a free-standing (110) film of 6 cation layers cut from non-polar orthorhombic (Pbcn) Hf0.5Zr0.5O2, indexed on a 5.0 × 5.7 × 5.2 Å cell, Hf and Zr in alternate planes, bare by r2SCAN+rVV10 (remark: not checked against measurements) => σ_surf along the 5.21 Å cell vector (tension-positive convention) -2.91 N/m, τ⊥ (surface stress normal to the 5.21 Å cell edge, tension positive) -0.31 N/m, magnitude of the surface shear stress along the 5.21 Å cell edge 0.40 N/m